{"compound": "Ru(0001)-(2×2) with 0.25 ML of O in hcp sites", "system": "C atom (in a molecule with no bond to the surface; bonded to 3 H and Si; 3.2 Å above the adsorbate-free surface's top heavy atom; one of 2 alike) of intact adsorbed SiMe3(OMe), surface concentration Γ = 0.99 nm⁻²", "method": "r2SCAN ΔSCF on r2SCAN+rVV10 geometries", "remark": "not checked against measurements; the hole is probably overscreened in this small cell", "core-level C 1s binding-energy shift (relative to C bonded to 3 H and Si in gaseous SiMe3(OMe), after adding the adsorbate-free surface's work function) [eV]": -0.08, "final-state (screening) part of the C 1s shift (relative to C bonded to 3 H and Si in gaseous SiMe3(OMe), after adding the adsorbate-free surface's work function) [eV]": -1.29}
{"compound": "Cl/In0.5Ga0.5As(110) with 2.7 Cl atoms nm⁻² adsorbed on the originally clean surface", "system": "reaction 1/2 Cl2(g) → Cl(surface), 1.46 nm² surface cell", "method": "HSE06//r2SCAN+rVV10", "remark": "r2SCAN+rVV10 missed its lab check on metals; a rebuilt layer, which a real surface needn't reach; the alloy is an ordered stand-in", "mean reaction energy (from zero up to this coverage) [eV]": -1.80, "mean reaction energy (from 1.4 per nm² up to this coverage) [eV]": -2.07}
{"compound": "reaction Al(C2H5)(acac)* → Al(acac)* + C2H5* on Al-terminated NiAl(100)", "system": "acac: acetylacetonate", "method": "RPBE//rev-vdW-DF2", "remark": "this method puts whole depositions too far uphill", "reaction energy (each species adsorbed separately) [eV]": 0.49}
{"compound": "m-ZrO2", "system": "v(O)–Ti(Zr), charge 0, spin 1, on the O site with 3 Zr at a mean 2.09 Å, about C1 symmetry, nucleus: Zr with 6 O at 2.04 to 2.16 Å, 4.14 Å from the atom with the most spin", "method": "DD-PBE0 on HSE06 geometries", "remark": "not checked against measurements", "quadrupole coupling eQVzz/h of ⁹¹Zr [MHz]": -65.1}
{"compound": "gallium nitride GaN", "system": "Nb(Ga), net charge +1, 1 unpaired e⁻, 1E20 defects/cc, free-carrier scattering omitted", "method": "HSE06 (partly with r2SCAN force constants) + T-matrix and Boltzmann transport", "remark": "the same calculation in r2SCAN missed its lab check on dopants that give free carriers; the defect's scattering is probably a little low; leaves out scattering by the defect's spin or reorientation; from a small supercell, whose images affect the defect strongly", "mean phonon-defect scattering rate from the force-constant change alone (1 THz) [ns⁻¹]": 0.34, "mean phonon-defect scattering rate from the force-constant change alone (1.5 THz) [ns⁻¹]": 2.5, "mean phonon-defect scattering rate from the force-constant change alone (2 THz) [ns⁻¹]": 19, "mean phonon-defect scattering rate from the force-constant change alone (3 THz) [ns⁻¹]": 77, "mean phonon-defect scattering rate from the force-constant change alone (4 THz) [ns⁻¹]": 48, "mean phonon-defect scattering rate from the force-constant change alone (6 THz) [ns⁻¹]": 33}
{"compound": "clean Cu(111)", "system": "band of the C-C stretch of CH bonded to two C and Ru (the lower in wavenumber of 2 such; one mode per cell) at the reacting site after the step RuCp2 → Ru(C5H5)* + C5H5*, cell area 0.9 nm²", "method": "PBEsol", "remark": "the product may have lower forms", "mean length of the stretching bonds [Å]": 1.435}
{"compound": "Cl-covered Ge(110)", "system": "reaction PH3(g) + Cl* → PH2* + HCl(g) (exchange with a surface group; the two bonds swap partners) at a surface Ge atom, 1.36 nm² cell", "method": "transition-state theory on rev-vdW-DF2//r2SCAN+rVV10", "remark": "not checked against measurements; includes the strain of a crowded layer", "log10 of the rate of crossing the barrier in s⁻¹ (from the gas at 1 Torr, per free site, 300 °C)": -14.1, "log10 of the rate of crossing the barrier in s⁻¹ (from the gas at 1 Torr, per free site, 400 °C)": -11.8, "log10 of the rate of crossing the barrier in s⁻¹ (from the gas at 1 Torr, per free site, 500 °C)": -10.0, "log10 of the rate constant of crossing the barrier in s⁻¹ (from the adsorbed state, 300 °C)": -7.9, "log10 of the rate constant of crossing the barrier in s⁻¹ (from the adsorbed state, 400 °C)": -5.3, "log10 of the rate constant of crossing the barrier in s⁻¹ (from the adsorbed state, 500 °C)": -3.4}
{"compound": "first intermediate in the aqueous cleavage of the Si-C bond of Si(OH)F2-CH3 (a cluster model of a low-k organosilicate) by F⁻ with NH4⁺", "system": "3 further explicit waters, etchant at 1 mol/L, its parts already together, associative path; at this point: adduct", "method": "ωB97M-V/SMD//B3LYP-D4", "Si-C Wiberg bond order (bond to the leaving group)": 0.79, "intrinsic atomic orbital charge on the central Si [e]": 1.89, "intrinsic atomic orbital charge on the leaving C [e]": -0.93}